clean Si(100)-p(2×2) surface with asymmetric dimers, intact adsorbed AlCl3, 0.85 nm⁻² coverage by r2SCAN on r2SCAN+rVV10 geometries => adsorption-induced vacuum level shift ΔE_vac (relative to the surface without adsorbate) 0.09 eV
gaseous MnI(CO)2, name: dicarbonyliodomanganese by B2GP-PLYP-D3(BJ)//ωB97X-D3(BJ) (remark: not checked against measurements; spin-contaminated; probably a little low, as the bonds to iodine come out too short) => vertical electron affinity 0.98 eV, anion VDE 2.14 eV
reaction Ir(cyclo[C(CHCH3)CHCHCHCH])(cod)* → Ir(cod)* + cyclo[C(CHCH3)CHCHCHCH]* on Al/Ir-terminated IrAl(110), cod: 1,5-cyclooctadiene by rev-vdW-DF2 (remark: this method missed its lab check) => energy barrier for the surface reaction from the adsorbed initial state 0.13 eV
a-InGaZnO4, Ga atom (bonded to 5 O; 3.35 Å from the defect) at an O vacancy holding one H (charge +1; as H on metal; the missing O was bonded to 1 In, 1 Ga and 1 Zn; nearest metals Zn at 2.0 Å, Ga at 2.0 Å, In at 2.5 Å, Ga at 2.7 Å and Ga at 3.1 Å) by DFT-r2SCAN (remark: such values missed their lab check; a learned potential made the glass; the sign means little, as η is near 1) => ⁷¹Ga NMR quadrupolar coupling parameter C_Q 9.7 MHz, asymmetry ηQ of the quadrupole coupling tensor 0.99